DFT results

An O atom (bonded to 2 Ga and 2 Zn; to 1 Ga and 2 Zn without the defect; 3.00 Å from the defect) at interstitial H (charge -1; as a hydroxyl; nearest metals Zn at 2.3 Å, Ga at 2.5 Å, Zn at 2.8 Å, Ga at 2.9 Å and Ga at 3.2 Å) in a-InGaZnO₄ was studied in LAK on r2SCAN geometries (remark: such values missed their lab check; a learned potential made the glass; it may ionize in a larger cell; metals trap two of the electrons, and in HSE06 such forms are almost never as stable as charge +1; includes a lasting rearrangement of the glass), where its C_Q (e²qQ/h) of ¹⁷O equals -1.95 MHz.